{"compound": "Co₈ScZr₃", "space_group": "R3m", "method": "MACE-MPA-0 (machine-learned potential)", "compression modulus [GPa]": 159}
{"compound": "MoNb₂O₈W", "space_group": "Cmmm", "method": "PBEsol", "remark": "doubtful", "compression modulus [GPa]": 266}
{"compound": "Au4Cu3", "space_group": "I4/mmm", "method": "EAM (force field)", "remark": "doubtful: it relaxed to a cell whose proportions differ from the given one's by over 8%", "compression modulus [GPa]": 145}
{"compound": "MgS₄Sn₃", "space_group": "R3̄m", "method": "r²SCAN", "compression modulus [GPa]": 63}
{"compound": "CrFe₂Ni₉", "space_group": "P4/mmm", "method": "PBEsol", "compression modulus [GPa]": 227}
{"compound": "Ag₆BiSbSe₄Te₄", "space_group": "P1", "method": "PET-MAD-S 1.6 (machine-learned potential)", "compression modulus [GPa]": 31}
{"compound": "n = 3 Ruddlesden-Popper Ba₄O₁₀Pb₃", "method": "SevenNet-0 (machine-learned potential)", "compression modulus [GPa]": 89}
{"compound": "HfRh", "space_group": "P4/mmm", "system": "lattice parameters set to TaRh values", "method": "PET-OMat-S (machine-learned potential)", "compression modulus [GPa]": 240}
{"compound": "Cd₂ScZn", "space_group": "Fm3̄m", "method": "PBEsol", "compression modulus [GPa]": 78}
{"compound": "Cd₂Ga₃MgSc₆", "space_group": "C2/m", "method": "MACE-MPA-0 (machine-learned potential)", "compression modulus [GPa]": 60}
{"compound": "AlAuLiSc", "space_group": "F4̄3m", "method": "r²SCAN", "compression modulus [GPa]": 99}
{"compound": "Co₆Sc₄TaTi", "space_group": "I4/mmm", "method": "r²SCAN", "remark": "doubtful", "compression modulus [GPa]": 127}
{"compound": "HgMgSe₄Zn₂", "space_group": "Ama2", "method": "PET-OMAD-S (machine-learned potential)", "compression modulus [GPa]": 54}
{"compound": "AsPSb₂Sc₄", "space_group": "P3̄m1", "method": "SevenNet-0 (machine-learned potential)", "compression modulus [GPa]": 76}
{"compound": "Sr2RhCoN", "space_group": "P4/mmm", "method": "r²SCAN", "compression modulus [GPa]": 68}
{"compound": "Ag₅Lu₄Zr", "space_group": "P4/mmm", "method": "PET-OMat-S (machine-learned potential)", "compression modulus [GPa]": 75}
{"compound": "Mg5CrNi2O8", "space_group": "P4/mmm", "method": "MACE-MPA-0 (machine-learned potential)", "compression modulus [GPa]": 153}
{"compound": "C₆H₅IN₂", "space_group": "P1̄", "method": "PET-MAD-S 1.6+D3(BJ) (machine-learned potential)", "compression modulus [GPa]": 12}
{"compound": "molybdenum monocarbide (MoC)", "space_group": "P6₃/mmc", "system": "lattice parameters set to MoN values", "method": "PBEsol", "compression modulus [GPa]": 436}
{"compound": "Al₃MnNi₂", "space_group": "P4/mmm", "method": "MACE-MPA-0 (machine-learned potential)", "compression modulus [GPa]": 130}
{"compound": "Li₂S₂SiTe₂Zn", "space_group": "C2", "method": "PBEsol", "compression modulus [GPa]": 40}
{"compound": "Mo₄TaW₄", "space_group": "I4/mmm", "method": "PBEsol", "compression modulus [GPa]": 293}
{"compound": "GeNi₂S₄", "space_group": "Fd3̄m", "method": "LDA", "compression modulus [GPa]": 107}
{"compound": "Hf3SSe5", "space_group": "P31m", "method": "vdW-DF2", "compression modulus [GPa]": 29}